* gaseous SbH2Et⁻, doublet, anion of: ethyldihydridoantimony: ωB97X-D3(BJ) (remark: the ion is at best metastable) highest Hirshfeld spin population on one lone H on the central Sb 0.15, Hirshfeld spin population on the ethyl ligand 0.28
* the gas-phase dissociation RuClBr → RuCl + Br: r2SCAN-D4//ωB97X-D3(BJ) (remark: not checked against measurements; includes a large, rough spin-orbit shift) bond dissociation energy at 0 K 3.69 eV
* clean (001)-oriented C54 TiSi2 surface, surface Ti atom (bonded to 6 Si, and to N of the adsorbate; 0.1 Å below the adsorbate-free surface's top heavy atom) beside intact adsorbed N2, coverage 0.64 × 10¹⁴ cm⁻²: r2SCAN on r2SCAN+rVV10 geometries (remark: the thin slab distorts; the surface is metastable, as it has a lower form; a bond of the surface opens) Bader charge of Ti (ground state) 1.33 e, Bader charge of Ti (with the core hole, counting its charge) 0.93 e
* diamond cubic Si in Fd-3m, Se on Si's site, charge +1, spin 1/2, about Td symmetry, nucleus: Si with 3 Si at 2.34 Å and 1 Se at 2.53 Å, with the most spin, mean of 4 alike: hybrid DFT (HSE06) (remark: the isotropic part lacks core polarization) isotropic ²⁹Si hyperfine coupling a -22.0 MHz, axial ²⁹Si hyperfine coupling b (A∥ = a + 2b) -12.5 MHz
* a-Ga-Zn-O (cation ratio Ga:Zn = 2:1), O atom (bonded to 1 Ga and 3 Zn at 1.90 to 2.08 Å), quenched structure 2, no defects: HSE06 on r2SCAN geometries (remark: such values missed their lab check; a learned potential made the glass; the sign means little, as η is near 1) quadrupole coupling C_Q of ¹⁷O -2.66 MHz
* amorphous InGaZnO4, Ga atom (with a share of the trapped electrons; neighbours O at 1.92, 1.96 and 1.97 Å; nearest metal Zn at 2.46 Å; 2.87 Å from the defect) at an O vacancy holding one H (charge -1; as H on metal; the missing O was bonded to 1 In, 2 Ga and 1 Zn; nearest metals Zn at 1.8 Å, Ga at 2.2 Å, Ga at 2.4 Å, In at 2.5 Å and Ga at 2.9 Å): DFT (r2SCAN) (remark: such values missed their lab check; a learned potential made the glass; it may ionize in a larger cell; metals trap two of the electrons, and in HSE06 such forms are almost never as stable as charge +1; includes a lasting rearrangement of the glass) quadrupole coupling C_Q of ⁷¹Ga -25.1 MHz, field-gradient asymmetry η 0.74
* wurtzite GaN alloyed with Ca and Ta at 8.33% and 4.17% of the cation sites, respectively, zero stress, one Ga42Ca4Ta2N48 SQS supercell, best unconstrained minimum-energy path found for switching 48 f.u.: HSE06 on r2SCAN+rVV10 geometries (remark: not checked against measurements) switching barrier 88.7 meV per formula unit
* loss of one F atom from adsorbed SiF4 to the Ir(111) surface, leaving SiF3* and F*: optB88-vdW//rev-vdW-DF2 (remark: not checked against measurements) reaction energy (each species adsorbed separately) 0.51 eV
* O segregant at the Ti-terminated Al(111)/TiN(111) coincidence interface, interfacial solute density of one atom per 0.90 nm², 13:12 surface cells in coincidence at 16.1°, TiN side strained by -1.7% and -1.7%: DFT (r2SCAN) (remark: this method missed its lab check; an idealized interface, with no sites tried inside the TiN; the fracture surfaces are metastable; the conductor would break within itself first) Rice-Wang change in the work of separation per solute atom (negative if embrittling) (solute on the TiN fracture surface) -1.71 eV, change in the work of separation per area (solute on the TiN fracture surface) -0.30 J/m²
* W in place of one Si atom 2.5 Å below the Ni/Si-terminated NiSi(111) surface, axes b < a < c: BEEF-vdW on rescaled rev-vdW-DF2 geometries (remark: the same calculation in rev-vdW-DF2 missed its lab check on pure metals; a whole plane shifted sideways, so it may depend on the slab's size) substitution energy (W taken from solid W, Si returned to solid Si) 2.27 eV, segregation energy (from the like site 4.9 Å deep, negative if this site is favored) -0.56 eV
* lone sodium adatom on suspended monolayer 1H-WS2 with one W and three of its coordinating S atoms missing, cut from the upper surface, adatom arriving from the upper side, at its relaxed position, 77-atom periodic layer: r2SCAN+rVV10 highest filled level relative to the vacuum (on the atom's side) -4.82 eV, lowest empty level relative to the vacuum (on the atom's side) -4.47 eV
* monoclinic (P21/c) HfO2 with Al on 12.5% of the cation sites and compensating vacancies on 3.12% of the O sites, clamped to the polar phase's (001) plane at +2% biaxial strain, in its own lowest orientation, one quasi-random Hf28Al4O62 cell: HSE06 on r2SCAN+rVV10 geometries (remark: not checked against measurements) calculated band gap (counting any defect levels) 5.35 eV
* amorphous In-Ga oxide (In:Ga = 1:1), In atom (bonded to 5 O; to 6 O without the defect; 2.03 Å from the defect) at an O vacancy (charge 0; the missing O was bonded to 2 In and 1 Ga; nearest metals Ga at 1.7 Å, In at 1.9 Å, In at 2.0 Å, Ga at 3.7 Å and In at 3.7 Å): DFT (r2SCAN) (remark: such values missed their lab check, which had only other elements; a learned potential made the glass; the structure isn't a minimum in HSE06) quadrupole coupling C_Q of ¹¹⁵In 64 MHz, field-gradient asymmetry η 0.19
* ruthenium (Ru) in P6_3/mmc, freestanding (10-10) thin film (t = 1.17 nm), 10-atomic-layer film, two Ru-terminated surfaces, each with a first interlayer distance of 0.78 Å as cleaved, 8.7 O adatoms per nm² in an ordered array on the upper one: DFT (r2SCAN) (remark: magnetic here, unlike the bulk, perhaps spuriously; functionals differ widely on its moments) density of states at the Fermi level (per atom of the conductor) 0.938 states/(eV atom)
* amorphous Si3N4 with 4.3 NH2 and 4.3 NH per nm², reaction [CH3O3S]* + HfCl4 → Cl* + [CH3O3S]HfCl3 at a full inhibitor layer of methanesulfonic acid (bound by MeSO3H + NH2* → CH3SO3* + NH3; 3.4 per nm²), less one molecule per cell,, 1.16 nm² cell: HSE06-D3(BJ)//r2SCAN+rVV10 (remark: not checked against measurements; its edge-sharing tetrahedra may be unusually reactive; one patch of a glass that a learned potential made; the slab has a lower form) transition-state energy (relative to the separated reactants) 0.58 eV, activation barrier (from the adsorbed state) 1.92 eV, reaction energy (from the separated reactants to the adsorbed products) 0.16 eV, reaction energy (from the separated reactants to the separated products) 0.49 eV
* single Pd atom on free-standing monolayer 1H-MoTe2 with a single Mo vacancy, adsorbed state, 62-atom supercell of the sheet: r2SCAN+rVV10 highest filled level relative to the vacuum (on the atom's side) -4.71 eV, lowest empty level relative to the vacuum (on the atom's side) -4.35 eV
* the aqueous reaction H2O + SiF(OH)2(OSiH3) → HF + Si(OH)3(OSiH3), undissociated molecules at 1 mol/L in pure water, no explicit solvent: ωB97M-V/SMD//B3LYP-D4 (remark: checked against only a few measurements; the continuum hydrates HF too weakly) Gibbs energy of reaction at 25 °C 33.0 kJ/mol, electronic energy of reaction 41.0 kJ/mol
* anatase titanium dioxide, Zn at an interstitial site: HSE06 + a hydrogenic model with r2SCAN's band mass (remark: a lower state may be missing; the host's gap is unsure; this method missed its lab check) transition level above valence band (+2/+1) 3.67 eV, transition level below conduction band (+2/+1) 0.02 eV, transition level above valence band (+1/0) 3.68 eV, transition level below conduction band (+1/0) 0.00 eV
* atomic N adsorbed on Si0.5Ge0.5(100)-(2×1), with one Cl on each dimer atom, coverage of 0.82 × 10¹⁴ cm⁻²: HSE06-D3//r2SCAN+rVV10 (remark: not checked against measurements; one random arrangement of the alloy; a bond of the surface opens) adsorption energy (negative if bound) -4.47 eV, adsorption energy (against half a free N2 molecule) 0.44 eV
* a free-standing (111) film of 5 cation layers cut from cubic P-43m HfO2, at +1.5% biaxial strain, bare, held to its symmetry: one-shot HSE06 on r2SCAN+rVV10 orbitals and geometries (remark: not checked against measurements) energy of the equally strained crystal that it was cut from relative to the bulk monoclinic (P21/c) phase without strain 196.1 meV per cation
* zinc-blende aluminum arsenide in F-43m, F substitutional on As, q = +2, F relaxed off-site, no electron–phonon scattering, defect density 1e20 cm⁻³: r2SCAN + T-matrix and Boltzmann transport (remark: this method missed its lab check on dopants that give free carriers; the defect's scattering is probably a little low) lattice thermal conductivity at 200 K 34.5 W/(m K), lattice thermal conductivity at 400 K 21.7 W/(m K), lattice thermal conductivity at 600 K 16.6 W/(m K)
* amorphous mixed oxide of indium, gallium and zinc in the atomic proportions 3:1:1, O atom (neighbours In at 2.16 Å (which has 6 O), In at 2.16 Å (4 O), In at 2.19 Å (5 O), In at 2.34 Å (6 O); 3.25 Å from the defect) at an O vacancy (charge +1; the missing O was bonded to 1 In and 3 Zn; nearest metals In at 2.1 Å, Zn at 2.2 Å, Zn at 2.5 Å, Zn at 2.7 Å and Zn at 3.3 Å): DFT (r2SCAN) (remark: not checked against measurements; a learned potential made the glass; it may ionize in a larger cell; this form is never the stable one in HSE06) isotropic ¹⁷O hyperfine coupling -70.7 MHz, principal ¹⁷O hyperfine value (smallest in size) -63.9 MHz, principal ¹⁷O hyperfine value (middle in size) -64.4 MHz, principal ¹⁷O hyperfine value (largest in size) -83.8 MHz
* HfF4(100), reaction HfI2* + 2 F* → Hf vacancy + HfF2I2(g) at a top Hf atom (originally bonded to 6 F), 1.52 nm² cell: HSE06-D3(BJ)//r2SCAN+rVV10 (remark: not checked against measurements; a state may be metastable) desorption energy of the etch product 3.16 eV
* addition reaction WOCl4 + HI → W(OH)Cl4I in the gas phase: ωB97X-D3(BJ) Hirshfeld charge on the W in the first reactant 0.69 e, H-I distance (reacting bond in the second reactant) 1.61 Å, H-I Mayer bond order (reacting bond in the second reactant) 0.99